Calculated properties

We ran MS-B86bl on NbBC (P-6m2) (remark: doubtful: the cell and its end members may not have kept one structure) and found that its mixing enthalpy with respect to P63/mmc NbB2 and P63/mmc NbC2 is -253.7 meV per atom.